First-principles data

Within HSE, La2ScAu (space group P4mm) (remark: doubtful: it relaxed to a cell whose proportions differ from the given one's by over 8%) is found to have an electronic DOS in a window of about ±0.2 eV centered on the Fermi energy of 0.986 states/eV per atom and a Fermi velocity averaged over the Fermi surface of 3.507 10⁵ m/s. Within OFR2, aluminum diboride (AlB2) (space group P6/mmm) (uniaxially strained by +1% along [0001]) is found to have an electronic DOS in a window of about ±0.2 eV centered on the Fermi energy of 0.127 states/eV per atom, an E_strained − E_unstrained of 0.885 meV/atom and a uniaxial stress σ (positive in tension) of 3.243 GPa. Within MS2, indium nitride (InN) (space group P-6m2) is found to have an electronic DOS in a window of about ±0.2 eV centered on the Fermi energy of 0.133 states/eV per atom. PdNiGa (space group P4/nmm) was studied in HSE, where its electronic DOS in a window of about ±0.2 eV centered on the Fermi energy equals 0.343 states/eV per atom. ordered PdIn0.5Ga0.5 (space group Fm-3m) (constrained to the Pd2InAl lattice) was studied in DFT-LDA, where its electronic DOS in a window of about ±0.2 eV centered on the Fermi energy equals 0.365 states/eV per atom and its Fermi velocity averaged over the Fermi surface equals 8.996 10⁵ m/s. Within r²SCAN+D3(BJ), PtTe (space group R-3m) (+1.2% uniaxial strain along [1-100]) is found to have an electronic DOS in a window of about ±0.2 eV centered on the Fermi energy of 0.443 states/eV per atom, a Fermi velocity averaged over the Fermi surface of 8.288 10⁵ m/s, an E_strained − E_unstrained of 0.869 meV/atom and a uniaxial stress σ (positive in tension) of 1.000 GPa. NbVFe (space group Imma) (constrained to the NbMnFe lattice) was studied in rMS-RPBEl, where its electronic DOS in a window of about ±0.2 eV centered on the Fermi energy equals 1.117 states/eV per atom. Within GGA-PBEsol, Cr5W (space group C2/m) is found to have an electronic DOS in a window of about ±0.2 eV centered on the Fermi energy of 0.671 states/eV per atom, a G_H of 128.4 GPa, a VRH-averaged elastic modulus E of 334.9 GPa, a Poisson's ratio ν_H in the Hill approximation of 0.304, a speed of sound (longitudinal, polycrystalline) of 6.673 km/s and an aggregate shear-wave velocity V_S of 3.540 km/s. MoRu2Ni2 (space group I4mm) (+3% shear deformation between [001] and [110]) was studied in GGA-PBEsol, where its electronic DOS in a window of about ±0.2 eV centered on the Fermi energy equals 1.178 states/eV per atom, its E_strained − E_unstrained equals 6.441 meV/atom and its shear stress equals 5.452 GPa. Al4AsTe3 (space group I4/mmm) was studied in HISS, where its electronic DOS in a window of about ±0.2 eV centered on the Fermi energy equals 0.287 states/eV per atom. MgPd5 (space group Cmmm) (at a pressure of 3 GPa) was studied in vdW-DF-cx, where its electronic DOS in a window of about ±0.2 eV centered on the Fermi energy equals 1.001 states/eV per atom. WNb6Pd (space group I4/mmm) was studied in r²SCAN+rVV10, where its electronic DOS in a window of about ±0.2 eV centered on the Fermi energy equals 0.719 states/eV per atom. RuCu4 (space group R-3m) was studied in PBEsol+SOC, where its electronic DOS in a window of about ±0.2 eV centered on the Fermi energy equals 0.698 states/eV per atom. Zr2Cu3In2 (space group R-3m) (on the lattice of Zr2Ir3In2) was studied in HSE, where its electronic DOS in a window of about ±0.2 eV centered on the Fermi energy equals 0.537 states/eV per atom. Within SOGGA11, CaRuAl2 (space group P4/mmm) (constrained to the CaRuGa2 lattice) is found to have an electronic DOS in a window of about ±0.2 eV centered on the Fermi energy of 0.382 states/eV per atom and a Fermi velocity averaged over the Fermi surface of 4.430 10⁵ m/s. Within GGA-PBEsol, TaPt2Ag (space group I4/mmm) is found to have an electronic DOS in a window of about ±0.2 eV centered on the Fermi energy of 0.487 states/eV per atom, a Fermi velocity averaged over the Fermi surface of 3.026 10⁵ m/s, a G_H of 95.13 GPa, a VRH-averaged elastic modulus E of 253.4 GPa, a C11 of 315.6 GPa and a C12 of 220.6 GPa.